First-principles data

We ran DD-PBE0 on interstitial molecular N2 in amorphous In-Ga-Zn-O with In:Ga:Zn of 1:1:4 (Fermi level at the CBM, referenced to gas-phase N2) (remark: a learned potential made the glass; not checked against measurements; without dispersion) and found that its formation energy SD over void-adjacent sites (net charge 0) is 0.30 eV.

When one extra H2O molecule (intact or dissociated into two OH groups) in low-density a-InGaZnO4 (5.53 g/cm³) (EF at the CBM, relative to gas-phase H2O) is calculated with HISS (remark: a learned potential made the glass; not checked against measurements, and a related check on crystals missed; without dispersion), the standard deviation over sites beside voids of the formation energy, charge 0, as two hydroxyls is 0.46 eV.

When molecular O2 at an interstitial site in a-Ga-Zn-O (Ga:Zn atomic ratio 1:2) (Fermi level at the CBM, referenced to gas-phase O2) is calculated with DD-PBE0 (remark: a learned potential made the glass; not checked against measurements, and a related check on crystals missed; without dispersion), the formation energy SD over void-adjacent sites (net charge 0) is 0.33 eV, the formation energy SD over void-adjacent sites (net charge -1) is 0.38 eV and the formation energy SD over void-adjacent sites (net charge -2) is 0.37 eV.

When one H₂O added to a-In-Zn-O (In:Zn = 2:1), either as a molecule or as 2 OH (EF at the CBM, relative to gas-phase H2O) is calculated with DD-PBE0 (remark: a learned potential made the glass; not checked against measurements, and a related check on crystals missed; without dispersion), the standard deviation over sites beside voids of the formation energy, charge 0, as two hydroxyls is 0.52 eV and the std. dev. of E_form over void-side sites for the whole molecule at q = 0 is 0.31 eV.